Task: estimate the HSE06 + transition-state theory with r2SCAN prefactors result for O_i in a-InGaZnO4 (site-averaged value) (remark: a learned potential made the glass; not checked against measurements; it may sooner change its charge at most sites; a lower hop is often missed).
Answer: log10 of the O-O bond-switching rate per second to another O pair over the lowest barrier, charge 0, T = 100 °C -4.7, log10 of the O-O bond-switching rate per second to another O pair over the lowest barrier, charge 0, T = 250 °C 0.4 and log10 of the O-O bond-switching rate per second to another O pair over the lowest barrier, charge 0, T = 400 °C 3.2